Computed values

The reaction O-H* + Hf(NMe2)4 → O-Hf(NMe2)3* + HNMe2 (first ligand exchange) on hydroxylated monoclinic HfO2(-111), with 2.3 terminal OH, 2.3 bridging OH and 2.3 H2O per nm² (simulation box cross-sectional area: 1.31 nm2) was studied in r²SCAN+rVV10, where its top of the slab's occupied states referenced to vacuum before the step equals -6.56 eV, its slab LUMO energy relative to vacuum before the reaction step equals -1.74 eV and its μ_z(TS) − μ_z(initial surface) per cell with z pointing out of the surface equals 0.28 e Å.